r²SCAN+rVV10 predicts that the γ′-vanadium pentoxide (100) surface [Pnma] (on: anion) has an adsorption energy of H on an anion of -0.72 eV.
r2SCAN gives the (110) face of minium (red lead) an adsorption energy of H on an anion of -0.45 eV.